First-principles data

optB88-vdW//r²SCAN+rVV10 predicts that tetrakis(dimethylamido)hafnium adsorbed on a full inhibitor layer of aniline (bound by aniline → C6H6N* + ½ H2; 2.7 per nm²), less one molecule per cell, on W(110) (clean surface) (in-plane cell area 1.48 nm²) (remark: not checked against measurements) has a non-dissociative adsorption energy (negative if bound) of -1.17 eV. r²SCAN+rVV10 gives H2 adsorbed on a full inhibitor layer of benzaldehyde (bound by benzaldehyde → C7H5O* + ½ H2; 2.5 per nm²) on bare Ru(0001) (1.57 nm² cell) (remark: this method missed its lab check on layers' densities and losses; includes a rearrangement of the surface) a non-dissociative adsorption energy (negative if bound) of -0.15 eV. RPBE//r²SCAN+rVV10 predicts that MoOCl4 adsorbed on Rh(111) (clean surface) (in-plane cell area 0.99 nm²) (remark: not checked against measurements; a lower, reacted state exists; its electronic state is in doubt; r2SCAN+rVV10's magnetism here may be an artefact) has a non-dissociative adsorption energy (negative if bound) of -1.08 eV. rev-vdW-DF2//r²SCAN+rVV10 gives MoCl5 adsorbed on a full inhibitor layer of bis(dimethylamino)dimethylsilane (bound by SiMe2(NMe2)2 + H* → SiC4H12N* + C2H7N; 2.0 per nm²) on OH-terminated a-MoO3 (4.1 OH/nm²) as a model for molybdenum native oxide (in-plane cell area 1.46 nm²) (remark: not checked against measurements; a structure isn't fully relaxed; one patch of a glass that a learned potential made) a non-dissociative adsorption energy (negative if bound) of -0.73 eV. rev-vdW-DF2//r²SCAN+rVV10 gives H2 adsorbed on amorphous WO3 with 4.1 OH per nm² (a model of tungsten's native oxide), carrying the product of O-H* + Ru(cymene)(chd) → O-Ru(chd)(cymene·H)* (in-plane cell area 1.46 nm²) (remark: not checked against measurements; one patch of a glass that a learned potential made) a non-dissociative adsorption energy (negative if bound) of -0.07 eV. rev-vdW-DF2//r²SCAN+rVV10 predicts that MoO2Cl2 adsorbed on a full inhibitor layer of aniline (bound by aniline + OH* → C6H6N* + H2O; 4.6 per nm²), less one molecule per cell, on hydroxylated monoclinic HfO2(-111), with 2.3 terminal OH and 2.3 bridging OH per nm² (1.31 nm² cell) (remark: not checked against measurements) has a non-dissociative adsorption energy (negative if bound) of -1.01 eV. r²SCAN+rVV10 gives H2 adsorbed on a full inhibitor layer of HCOOH (bound by HCOOH → CHO2* + ½ H2; 7.2 per nm²) on Mo(110) (clean surface) (in-plane cell area 1.54 nm²) (remark: this method missed its lab check on layers' densities and losses) a non-dissociative adsorption energy (negative if bound) of -0.10 eV. optB88-vdW//r²SCAN+rVV10 gives Mo(CO)6 adsorbed on a full inhibitor layer of bis(dimethylamino)dimethylsilane (bound by SiMe2(NMe2)2 → SiC4H12N* + C2H6N*; 1.1 per nm²), less one molecule per cell, on clean TiN(100) surface (in-plane cell area 1.78 nm²) (remark: not checked against measurements; its electronic state is in doubt) a non-dissociative adsorption energy (negative if bound) of -1.55 eV. r²SCAN+rVV10 gives H2 adsorbed on wurtzite CoO(0001) with 5.7 bridging OH per nm² (a model of cobalt's native oxide), carrying the product of Mo(CO)6 → Mo(CO)5* + CO (1.40 nm² cell) (remark: not checked against measurements) a non-dissociative adsorption energy (negative if bound) of -0.13 eV. rev-vdW-DF2//r²SCAN+rVV10 gives (cyclopentadienyl)tris(dimethylamido)hafnium adsorbed on NH2/H-terminated Si(100)-(2×1) (one of each per dimer, all NH2 on the same side of the dimer row) (in-plane cell area 1.18 nm²) (remark: not checked against measurements) a non-dissociative adsorption energy (negative if bound) of -0.66 eV. rev-vdW-DF2//r²SCAN+rVV10 predicts that (cyclopentadienyl)tris(dimethylamido)hafnium adsorbed on a full inhibitor layer of octylphosphonic acid (bound by OctPO3H2 + OH* → PC8H18O3* + H2O; 4.1 per nm²) on amorphous SiO2 with 4.1×10¹⁴ OH/cm² (in-plane cell area 1.45 nm²) (remark: not checked against measurements; one patch of a glass that a learned potential made; the slab has a lower form) has a non-dissociative adsorption energy (negative if bound) of -0.63 eV. optB88-vdW//r²SCAN+rVV10 predicts that bis(hexafluoroacetylacetonato)copper adsorbed on a full inhibitor layer of butanethiol (bound by BuSH → C4H9S* + ½ H2; 6.1 per nm²), less one molecule per cell, on bare Cu(111) (1.48 nm² cell) (remark: not checked against measurements; the adsorbed precursor is ionized, so this holds only at about one per cell) has a non-dissociative adsorption energy (negative if bound) of -1.56 eV.